Computed values

Formula & Symmetry & Case & Method & Defect formation enthalpy ΔHf [eV] \\
\hline
TlGeI3 & Pnma, orthorhombic & neutral missing Ge atom, 40-atom cell, from the pure elements & PBEsol & 1.87 \\